{"formula": "substitutional Cl on the Al site at the metastable variant of the Σ5 (310)[001] symmetric tilt grain boundary in θ-CuAl2", "case": "substituting for Al 1.7 Å from the boundary plane, one solute atom per 0.91 nm²", "xc": "DFT (r2SCAN)", "remark": "not checked against measurements; a lower structure may exist; the solute relaxes over 1 Å off that site", "segregation energy from a substitutional site in bulk CuAl2 (negative if bound) [eV]": -0.80}